DFT results

At the r2SCAN level, ZrAu2Al (space group Fm-3m, no. 225) shows a unit-cell edge length a of 6.611 Å, a crystallographic density D_x of 11.78 g/cm3, an average distance from each atom to its closest neighbor of 2.862 Å and a shortest interatomic contact of 2.862 Å.
According to PBEsol, Zr4Zn2In5 (space group P2/m) has a bulk modulus B_0 of 101 GPa.
At the HSE06 level, Zr2NiCu(001) surface (space group P21/m, no. 11) (t_film = 11.9 Å) shows a WF of 2.91 eV.
According to HSE06, Mn2Ga5(100) surface (space group P4/mbm, no. 127) (t_film = 4.3 Å) (remark: doubtful: it includes the strain energy of another functional's geometry) has a surface energy of 0.85 J/m2.